Simulation summary

[PBEsol on HSE06 geometries] monoclinic hafnia (P21/c), Fe-for-Hf substitution, charge -2, spin 2, about C1 symmetry, nucleus: O with 3 Hf at 2.11 to 2.19 Å and 1 Fe at 2.23 Å, 2.23 Å from the atom with the most spin, mean of 2 alike: ¹⁷O isotropic hyperfine coupling constant = -7.99 MHz, anisotropic ¹⁷O hyperfine coupling constant b (A∥ = a + 2b) = -1.53 MHz, ¹⁷O NQCC = -0.77 MHz, net unpaired spin inside the atomic Voronoi polyhedron = 0.038 electrons
[PBEsol on HSE06 geometries] low quartz (silica), P-for-O substitution, charge 0, spin 1/2, about C1 symmetry, nucleus: O with 2 Si at 1.61 Å, 3.08 Å from the atom with the most spin: ¹⁷O isotropic hyperfine coupling constant = -13.4 MHz, anisotropic ¹⁷O hyperfine coupling constant b (A∥ = a + 2b) = -3.02 MHz, ¹⁷O NQCC = -5.29 MHz, net unpaired spin inside the atomic Voronoi polyhedron = 0.029 electrons